| compound | symmetry | case | method | remark | result |
|---|---|---|---|---|---|
| VNi5 | C2/m | - | N12 | - | DOS near EF (about ±0.2 eV) 1.002 states/eV per atom |
| Sn2Pb3HgSe6 | C2/m | - | DFT-PBEsol | - | average volume per atom 26.8 A^3/atom |
| Hf2TaNbGe2 | Immm | (100) surface, 7.6 Å film | DFT-HSE06 | - | calculated band-gap energy 0.00 eV |
| trigonal Sc₃As₂S | P3̄m1 | (101̄0) face, 9.8 Å film | r2SCAN+D3(BJ) | - | DOS near EF (about ±0.2 eV) 0.704 states/eV per atom |
| orthorhombic LaFeSi₂ | Cmcm | (001) face, 8.0 Å film | PBEsol+DMFT | - | calculated band-gap energy 0.00 eV |
| tetragonal K₂MgGeSe₄ | I4̄2m | - | DFT-PBEsol | without LO-TO splitting | maximum zone-center phonon frequency (no LO-TO splitting) 305 1/cm |
| Fe2PtPd | P4/mmm | (110) surface, 9.5 Å film | DFT-r2SCAN | - | magnetic moment per atom 1.77 μB/atom |
| triclinic GaInSbAs | P1 | - | SevenNet-l3i5 (machine-learned potential) | - | average volume per atom 29.7 A^3/atom |
| MgLaSn | I4/mmm | neutral Sn vacancy, 30-atom cell | DFT-PBEsol | - | DOS near EF (about ±0.4 eV) 0.615 states/eV per atom |
| monoclinic WO₃ | P2₁/c | Si on the W site (site 2 of 2), 1 in 8 | DFT-r2SCAN | - | M_tot per cell 2 μ_B; max. atomic spin moment ms 0.708 μ_B |
| tetragonal TaVMo | P4/nmm | (100) face, 7.8 Å film | DFT-r2SCAN | - | E_vac − EF 3.88 eV |
| rhombohedral Ba₂NiZn | R3m | - | WC | - | E_f -0.05 eV per atom |
| rhombohedral PdPbF₆ | R3̄m | - | DFT-HSE06 | - | E_f -1.79 eV per atom |
| rhombohedral Sb₄Te₃ | R3̄m | S on the Te site (3-fold site), 1 in 12 | DFT (LDA) | doubtful: it includes the strain energy of another functional's geometry | energy of substitution -0.28 eV |
| tetragonal Rh₅Ni₄ | I4/mmm | (001) face, 7.3 Å film | DFT-PBEsol | - | E_vac − EF 5.19 eV |
| rhombohedral Y₂PTe | R3̄m | neutral Y self-interstitial, 28-atom cell, from the pure elements | r2SCAN+SOC | doubtful: it includes the strain energy of another functional's geometry | formation enthalpy 5.00 eV |